First-principles data

Task: estimate the LAK on r2SCAN geometries result for an In atom (bonded to 6 O; 2.35 Å from the defect) at an O vacancy holding one H (charge +1; as H on metal; the missing O was bonded to 3 In and 1 Zn; nearest metals Zn at 1.9 Å, In at 2.2 Å, In at 2.3 Å, In at 2.7 Å and Zn at 3.6 Å) in amorphous oxide with a metal composition of In:Ga:Zn = 1:1:2 (remark: such values missed their lab check, which had only other elements; a learned potential made the glass; includes a lasting rearrangement of the glass).
Answer: quadrupole coupling C_Q of ¹¹⁵In -185 MHz

Task: estimate the DFT (r2SCAN) result for an In atom (bonded to 5 O at 2.04 to 2.20 Å) in amorphous InGaZnO4 of low density (5.24 g/cm³) (defect-free, quenched sample 7) (remark: such values missed their lab check, which had only other elements; a learned potential made the glass; the sign means little, as η is near 1).
Answer: quadrupole coupling C_Q of ¹¹⁵In -198 MHz and field-gradient asymmetry η 0.96

Q: What does LAK on r2SCAN geometries give for an In atom (bonded to 6 O; 3.39 Å from the defect) at interstitial H (charge -1; as H on metal; nearest metals In at 1.8 Å, In at 1.9 Å, Ga at 2.8 Å, In at 3.4 Å and Ga at 3.5 Å) in amorphous In-Ga-Zn oxide (In:Ga:Zn = 2:1:1) (remark: such values missed their lab check, which had only other elements; a learned potential made the glass; usually not the lowest form at this charge)?
A: The quadrupole coupling C_Q of ¹¹⁵In is 218 MHz.

Q: What does HSE06 on r2SCAN geometries give for an In atom (neighbours O at 2.10, 2.10, 2.13, 2.22 and 2.23 Å; H at 2.02 Å; nearest metal Zn at 3.26 Å; 2.02 Å from the defect) at interstitial H (charge -1; as H on metal; nearest metals In at 2.0 Å, In at 2.0 Å, Zn at 2.4 Å, Zn at 2.8 Å and In at 3.6 Å) in amorphous In-Ga-Zn oxide (In:Ga:Zn = 5:1:3) (remark: such values missed their lab check, which had only other elements; a learned potential made the glass; usually not the lowest form at this charge)?
A: The quadrupole coupling C_Q of ¹¹⁵In is 122 MHz and the field-gradient asymmetry η is 0.74.